## InGaZnO$_{4}$ in the amorphous phase, Zn atom (bonded to 3 O; to 4 O without the defect; 3.80 Å from the defect) at an O vacancy holding two H (charge 0; as two H on metals; the missing O was bonded to 1 In, 1 Ga and 1 Zn; nearest metals Ga at 1.9 Å, Zn at 2.3 Å, In at 2.5 Å, Ga at 2.8 Å and Ga at 3.1 Å)
r2SCAN results
remark: such values missed their lab check; a learned potential made the glass; includes a lasting rearrangement of the glass
zinc-67 quadrupolar coupling C_Q: 55.6 MHz
η$_{Q}$: 0.43